Calculated properties

Formula; Space group; System; Theory; Distance from the H atom to its nearest neighbour, Ge (charge +1) [Å]; Distance from the H atom to its nearest neighbour, Ge (charge -1) [Å]
triclinic Ge4Se3S; P-1; H_i defect, ordered alloy; DD-RSH-CAM; 1.51; 1.75